First-principles data

With r2SCANh, we obtain for MgGa(CN2)2(OH) (P1) a static permittivity of 9.2.